When a vertical GeSe/WSe₂ heterostructure of monolayers is calculated with r2SCAN+rVV10, the areal binding energy is 19.9 meV/Å^2, the separation between the two sheets is 3.39 Å and the interface dipole potential step is 0.0816 eV.
We ran r2SCAN+rVV10 on a vertical WSi₂N₄/GaS heterostructure of monolayers and found that its areal binding energy is 16.7 meV/Å^2, its separation between the two sheets is 3.35 Å and its interface dipole potential step is -0.0840 eV.
We ran r2SCAN+rVV10 on a vertical YOBr/In2Se3-tet heterostructure of monolayers and found that its areal binding energy is 10.7 meV/Å^2, its separation between the two sheets is 3.51 Å and its interface dipole potential step is -0.0614 eV.
We ran r2SCAN+rVV10 on a vertical PtTeSe/HfSeS heterostructure of monolayers and found that its areal binding energy is 14.3 meV/Å^2, its separation between the two sheets is 3.33 Å and its interface dipole potential step is 0.0217 eV.
When a vertical WSe₂/ZrSe₃ heterostructure of monolayers is calculated with r2SCAN+rVV10, the areal binding energy is 17.2 meV/Å^2, the separation between the two sheets is 3.53 Å and the interface dipole potential step is 0.00274 eV.
We ran r2SCAN+rVV10 on a vertical antimonene/GaGeTe heterostructure of monolayers and found that its areal binding energy is 11.4 meV/Å^2, its separation between the two sheets is 3.92 Å and its interface dipole potential step is 0.0672 eV.
When a vertical PtTe₂/WSTe heterostructure of monolayers is calculated with r2SCAN+rVV10, the areal binding energy is 15.7 meV/Å^2, the separation between the two sheets is 3.96 Å and the interface dipole potential step is 0.146 eV.
We ran r2SCAN+rVV10 on a vertical MgI₂/GaGeTe heterostructure of monolayers and found that its areal binding energy is 10.2 meV/Å^2, its separation between the two sheets is 3.87 Å and its interface dipole potential step is -0.0732 eV.
We ran r2SCAN+rVV10 on a vertical ZrSSe/MoSSe heterostructure of monolayers and found that its areal binding energy is 15.7 meV/Å^2, its separation between the two sheets is 3.50 Å and its interface dipole potential step is 0.0906 eV.
When a vertical MgBr₂/SbI₃ heterostructure of monolayers is calculated with r2SCAN+rVV10, the areal binding energy is 8.70 meV/Å^2, the separation between the two sheets is 3.72 Å and the interface dipole potential step is -0.0332 eV.
We ran r2SCAN+rVV10 on a vertical ZnPS₃/GaSe heterostructure of monolayers and found that its areal binding energy is 13.0 meV/Å^2, its separation between the two sheets is 3.57 Å and its interface dipole potential step is 0.0347 eV.
We ran r2SCAN+rVV10 on a vertical YOBr/Bi₂Te₂S heterostructure of monolayers and found that its areal binding energy is 11.4 meV/Å^2, its separation between the two sheets is 3.64 Å and its interface dipole potential step is -0.0973 eV.
When Mo0.5W0.5S2 on MoSe2 is calculated with r2SCAN+rVV10, the areal binding energy is 17.5 meV/Å^2, the separation between the two sheets is 3.50 Å and the interface dipole potential step is -0.0185 eV.
When a vertical Sb₂Te₃/GaS heterostructure of monolayers is calculated with r2SCAN+rVV10, the areal binding energy is 13.4 meV/Å^2, the separation between the two sheets is 3.58 Å and the interface dipole potential step is 0.00761 eV.
We ran r2SCAN+rVV10 on WSe2 on MoO3 (remark: unreliable, as it has next to no gap) and found that its areal binding energy is 13.4 meV/Å^2 and its separation between the two sheets is 3.01 Å.
We ran r2SCAN+rVV10 on a vertical BiClTe/antimonene heterostructure of monolayers and found that its areal binding energy is 11.5 meV/Å^2, its separation between the two sheets is 3.75 Å and its interface dipole potential step is -0.00546 eV.
We ran r2SCAN+rVV10 on a vertical PtSeTe/ZrSSe heterostructure of monolayers (remark: unreliable, as it has next to no gap) and found that its areal binding energy is 14.7 meV/Å^2, its separation between the two sheets is 3.59 Å and its interface dipole potential step is -0.336 eV.
We ran r2SCAN+rVV10 on In2Se3-tet on PtSe2 and found that its areal binding energy is 13.1 meV/Å^2, its separation between the two sheets is 3.45 Å and its interface dipole potential step is -0.0560 eV.
We ran r2SCAN+rVV10 on a vertical MoSTe/GaGeTe heterostructure of monolayers and found that its areal binding energy is 14.8 meV/Å^2, its separation between the two sheets is 3.91 Å and its interface dipole potential step is -0.0105 eV.
When a vertical WS₂/WSe₂ heterostructure of monolayers is calculated with r2SCAN+rVV10, the areal binding energy is 17.7 meV/Å^2, the separation between the two sheets is 3.54 Å and the interface dipole potential step is 0.0271 eV.
We ran r2SCAN+rVV10 on a vertical CdCl₂/Cu₂WS₄ heterostructure of monolayers and found that its areal binding energy is 9.62 meV/Å^2, its separation between the two sheets is 3.27 Å and its interface dipole potential step is -0.0390 eV.
When a vertical MoSeTe/MoSSe heterostructure of monolayers is calculated with r2SCAN+rVV10, the areal binding energy is 17.6 meV/Å^2, the separation between the two sheets is 3.77 Å and the interface dipole potential step is -0.0752 eV.
When a vertical LaOI/WTeSe heterostructure of monolayers is calculated with r2SCAN+rVV10, the areal binding energy is 13.0 meV/Å^2, the separation between the two sheets is 3.66 Å and the interface dipole potential step is -0.0886 eV.
When a vertical ZrS₂/InSe heterostructure of monolayers is calculated with r2SCAN+rVV10, the areal binding energy is 12.8 meV/Å^2, the separation between the two sheets is 3.35 Å and the interface dipole potential step is 0.0999 eV.